DFT results

amorphous indium gallium zinc oxide with an atomic ratio of In:Ga:Zn = 3:1:1, In atom (bonded to 5 O at 2.10 to 2.26 Å), defect-free quenched configuration #6 by r²SCAN (remark: such values missed their lab check, which had only other elements; a learned potential made the glass) → nuclear quadrupole interaction constant C_Q(¹¹⁵In) 303 MHz, electric-field-gradient (EFG) asymmetry η 0.34
amorphous In-Zn-O with In:Zn = 2:1, In atom (bonded to 4 O; 3.79 Å from the defect) at an O vacancy (charge 0; the missing O was bonded to 3 In and 1 Zn; nearest metals In at 1.6 Å, In at 2.1 Å, In at 2.4 Å, Zn at 2.7 Å and In at 3.7 Å) by r²SCAN (remark: such values missed their lab check, which had only other elements; a learned potential made the glass; it may ionize in a larger cell; the sign means little, as η is near 1) → nuclear quadrupole interaction constant C_Q(¹¹⁵In) -252 MHz, electric-field-gradient (EFG) asymmetry η 0.92
amorphous In-Ga-Zn oxide (In:Ga:Zn = 4:1:1), In atom (bonded to 5 O at 2.06 to 2.26 Å), defect-free, quenched sample 5 by HSE06 on r²SCAN geometries (remark: such values missed their lab check, which had only other elements; a learned potential made the glass) → nuclear quadrupole interaction constant C_Q(¹¹⁵In) 162 MHz
amorphous phase of InGaZnO4 (270 K/ps quench), In atom (bonded to 6 O; 3.22 Å from the defect) at interstitial H (charge -1; as a hydroxyl; nearest metals In at 2.4 Å, In at 2.6 Å, Zn at 2.6 Å, Zn at 2.8 Å and Ga at 2.9 Å) by r²SCAN (remark: such values missed their lab check, which had only other elements; a learned potential made the glass; it may ionize in a larger cell; metals trap two of the electrons, and in HSE06 such forms are almost never as stable as charge +1; includes a lasting rearrangement of the glass) → nuclear quadrupole interaction constant C_Q(¹¹⁵In) 277 MHz, electric-field-gradient (EFG) asymmetry η 0.72